| Crystal | Symmetry | Method | ΔEf [eV/atom] |
|---|---|---|---|
| C2H4B7N7 | No. 6 | r²SCAN+rVV10 | -1.04 |
| Li4MgZr15N20 | No. 87 | DFT (r2SCAN) | -1.77 |